| formula | system | functional | remark | result |
|---|---|---|---|---|
| amorphous In-Ga-Zn oxide (In:Ga:Zn = 2:3:1) | O atom (neighbours Ga at 1.92 Å (which has 4 O), Ga at 1.99 Å (5 O), In at 2.29 Å (5 O), In at 2.49 Å (5 O); 2.53 Å from the defect) at an O vacancy (charge +2; the missing O was bonded to 2 In and 2 Ga; nearest metals Ga at 2.1 Å, In at 2.3 Å, Ga at 2.4 Å, In at 2.7 Å and Ga at 3.3 Å) | HSE06 on r²SCAN geometries | such values missed their lab check; a learned potential made the glass | quadrupole coupling C_Q of ¹⁷O -2.57 MHz; field-gradient asymmetry η 0.50 |
| amorphous GaZnO_x (Ga/Zn = 1/2) | Zn atom (bonded to 4 O; 2.55 Å from the defect) at interstitial H (charge +1; as a hydroxyl; nearest metals Zn at 2.3 Å, Zn at 2.4 Å, Ga at 2.5 Å, Zn at 2.5 Å and Zn at 2.5 Å) | HSE06 on r²SCAN geometries | such values missed their lab check; a learned potential made the glass; the sign means little, as η is near 1 | quadrupole coupling C_Q of ⁶⁷Zn 15.8 MHz |
| amorphous GaZnO_x (Ga/Zn = 5/1) | O atom (bonded to 3 Ga; 2.95 Å from the defect) at an O vacancy holding one H (charge +1; as H on metal; the missing O was bonded to 2 Ga and 1 Zn; nearest metals Ga at 1.7 Å, Zn at 2.0 Å, Ga at 2.5 Å, Ga at 2.8 Å and Ga at 3.2 Å) | HSE06 on r²SCAN geometries | such values missed their lab check; a learned potential made the glass | quadrupole coupling C_Q of ¹⁷O 5.55 MHz |
| AlI3_ads → AlI2_ads + I_ads on aluminum-terminated NiAl(100) | - | r²SCAN+rVV10//rev-vdW-DF2 | this method puts whole depositions too far uphill; an adsorbate has partly split | reaction energy (each species adsorbed separately) -0.33 eV |
| monoclinic zirconia | point defect Os_Zr, charge +2, spin 1, about C1 symmetry, nucleus: Os with 7 O at 1.88 to 2.10 Å, part of the defect and with the most spin | DD-PBE0 on HSE06 geometries | transition-metal guests' couplings missed their lab check; the orbital term is left out, and may be large; the isotropic part lacks core polarization | axial ¹⁸⁹Os hyperfine coupling b (A∥ = a + 2b) 23.1 MHz |
| gaseous BMe2(tBu) | name: (tert-butyl)dimethylborane | r²SCAN-D4//ωB97X-D3(BJ) | - | adiabatic ionization energy 8.35 eV |
| reactant-complex minimum on the gas-phase potential energy surface for the protolysis RuCl4 + (CH3)3CNH2 → Ru((CH3)3CNH)Cl3 + HCl | spin-zero state | PBE0-D3(BJ)//ωB97X-D3(BJ) | not checked against measurements; a ground state's spin is unsure; spin-contaminated | enthalpy at 298 K relative to the separated reactants -114.3 kJ/mol |
| cleavage of the ring–SiI2 bond in cyclo[CH(SiI2)CHCHCHCH]*, giving (Cp)* and SiI2*, on the (010) face of NiSi terminated by Ni/Si (axes b < a < c) | - | harmonic transition-state theory on r²SCAN+rVV10//rev-vdW-DF2 | the same calculation in rev-vdW-DF2 missed its lab check on barriers; a bond is so stretched that an adsorbate may be little more than its pieces; the barrier may be far too high, as the path may not begin at the reactant's lowest pose | log10 of the forward rate constant in s⁻¹ (200 °C) 1.6; log10 of the forward rate constant in s⁻¹ (300 °C) 3.6; log10 of the forward rate constant in s⁻¹ (400 °C) 5.1 |
| Si2H6* → SiH3SiH2* + H* on Ru(10-15) with 2.4 Me-amd per nm² | 1.69 nm² cell, Me-amd: N,N'-dimethylacetamidinate | r²SCAN+rVV10//rev-vdW-DF2 | the same calculation in rev-vdW-DF2 missed its lab check on clean surfaces' barriers; any barrier to entering the layer is left out | energy of the transition state relative to the gas-phase reactant -4.63 eV |
| beta-gallium oxide | N_O-Ga_i, ground-state configuration in each charge state | HSE06 | not checked against measurements | change in formation energy at a hydrostatic volume change of -1.5% (charge 0) 373 meV; change in formation energy at -2% biaxial strain in the (001) plane (charge 0) 530 meV; change in formation energy at -1% strain under uniaxial stress along [100] (charge 0) 65 meV |
| amorphous InGaO_x (In/Ga = 1/5) | O atom (bonded to 2 In and 1 Ga; 3.19 Å from the defect) at interstitial H (charge -1; as H on metal; nearest metals Ga at 1.6 Å, Ga at 2.1 Å, In at 2.9 Å, Ga at 3.0 Å and Ga at 3.0 Å) | HSE06 on r²SCAN geometries | such values missed their lab check; a learned potential made the glass; usually not the lowest form at this charge | quadrupole coupling C_Q of ¹⁷O 4.90 MHz |
| short-circuited IrAl(110)/wurtzite AlN(0001)/IrAl(110) capacitor | 8 cation planes thick, CsCl-type IrAl strained to fit the film, abrupt single-domain model, polarized from bottom to top, with one N vacancy in the outermost layer at the bottom interface, one per 83 Å², neutral cell, planes counted from the interface that the polarization points away from | r²SCAN+rVV10 | not checked against measurements; the electrode is strained by up to 5.8%; an electrode reconstructed | mean cation Bader charge in cation plane 1 2.36 e; mean cation Bader charge in cation plane 2 2.40 e; mean cation Bader charge in cation plane 3 2.40 e; mean cation Bader charge in cation plane 4 2.40 e; mean cation Bader charge in cation plane 5 2.40 e; mean cation Bader charge in cation plane 6 2.40 e |
| monoclinic hafnium oxide | C_O-Y_Hf, charge +2, spin 1/2, on the O site with 3 Hf at a mean 2.08 Å, about C1 symmetry, nucleus: O with 4 Hf at 2.12 to 2.28 Å, 2.56 Å from the atom with the most spin | DD-PBE0 on HSE06 geometries | - | isotropic ¹⁷O hyperfine coupling a -9.09 MHz; axial ¹⁷O hyperfine coupling b (A∥ = a + 2b) -2.69 MHz; quadrupole coupling eQVzz/h of ¹⁷O -1.15 MHz; net spin on the atom (in its Voronoi cell) 0.021 electrons |
| surface reaction Ir(CH2CHCH)* ⟶ Ir* + CH2CHCH* over mixed Al–Ir-terminated IrAl (110) bearing 5.9 Al(CH3) per nm² of precoverage | 1.02 nm² of surface per periodic cell | rev-vdW-DF2 | this method missed its lab check on clean surfaces' barriers; the clean surface was searched harder than the layer; the saddle is mainly another motion than the bond's breaking | energy of the transition state less that on the clean surface, both relative to the gas 0.11 eV |
| diffusion of the interstitial B along the Σ5 (210)[001] symmetric tilt grain boundary in L12 Al3Sc | - | RPBE | not checked against measurements | migration barrier (along [001]) 0.62 eV; migration barrier (along [1-20]) 1.03 eV; migration barrier in the easiest direction minus the bulk's -0.94 eV; migration barrier in the easiest direction minus the bulk's, plus the segregation energy -1.66 eV |
| gaseous MnEt(CO)5⁻ | doublet, anion of: pentacarbonyl(ethyl)manganese | ωB97X-D3(BJ) | - | lowest Hirshfeld spin population on one carbonyl ligand 0.00; highest Hirshfeld spin population on one carbonyl ligand 0.45 |